DFT results

We ran PW91 on PtNi$_3$ [Pm$\bar{3}$m] (at the lattice parameters of Ni$_3$Fe) (remark: doubtful) and found that its avg. Fermi velocity v$_F$ is 2.683 10⁵ m/s.